yttrium cobalt phosphide YCo₃P₂ (Pmmn, #59), (0 1 1) face, P termination above Co and Co₃P by r2SCAN meta-GGA → electron work function 4.5 eV
carlfriesite (CaTe₃O₈), O-site S (S_O), 8f position, fractional coordinates 0.1, 0.24, 0.12, synthesis conditions most favouring the defect by r2SCAN with HSE06 band edges (remark: further charges may be stable) → ΔHf (EF = E_VBM + Eg/2) 4.93 eV
molybdenum manganese phosphide MoMn₂P₁₂ (C2/c, #15), (0 0 1) face, P termination above Mn, from the bulk band edges by HSE06 hybrid DFT → E_vac − E_CBM 4.4 eV
InPS₄ (I4̄, #82), native S interstitial (Sᵢ) by r2SCAN with HSE06 band edges → (+2/+1) CTL above the VBM 0.69 eV, (+2/+1) CTL below the CBM 2.81 eV, (+1/0) CTL above the VBM 0.78 eV, (+1/0) CTL below the CBM 2.71 eV, (0/-2) CTL above the VBM 2.89 eV, (0/-2) CTL below the CBM 0.61 eV
SrBiSe₂F (P4/nmm, #129), Se vacancy (V_Se), Wyck. 2c, x/a = 0.25, y/b = 0.25, z/c = 0.81 by DD-RSH-CAM (remark: further charges may be stable; By its imaginary polar vibration the perfect crystal would distort at 0 K, and these numbers are for the undistorted form) → (+2/+1) CTL above the VBM 0.93 eV, (+2/+1) CTL below the CBM 0.00 eV, (+1/0) CTL above the VBM 0.93 eV, (+1/0) CTL below the CBM 0.00 eV
magnesium mercury telluride MgHg₂Te₃ (Cc, #9), (3 3 1̄) face, MgHg₂Te₃ termination above MgHg₂Te₃, from the bulk band edges by r2SCAN+rVV10 → ionization potential 5.4 eV
Pb2PuI6 (C2/m) by r2SCAN+rVV10 → exfoliation energy per unit area 11.2 meV/Å², E_exf per atom 68 meV per atom, monolayer ionization potential 3.54 eV
Sr₂TmSbO₆ (P2₁/c, #14), (0 1 0) face, O termination above O and SrO, from the bulk band edges by r2SCAN meta-GGA (remark: 4f levels left out) → ionization potential 6.7 eV
clinosafflorite (CoAs₂), (0 0 1) face, As termination above As and Co, from the bulk band edges by HSE06 hybrid DFT → E_vac − E_CBM 4.8 eV
LiBa2ReN4 (P21/m), (100) surface, ending in 2 N over Ba, from the bulk band edges by r2SCAN meta-GGA → ionization potential 4.5 eV
TeO₂ (P1̄, #2), (1 0 0) face, TeO termination above O by r2SCAN+rVV10 → computed energy gap at the surface 2.81 eV
Sm₂(CN₂)₃ (C2/m, #12), (1 0 0) face, N termination above C, from the bulk band edges by HSE06 hybrid DFT (remark: 4f levels left out) → ionization potential 6.2 eV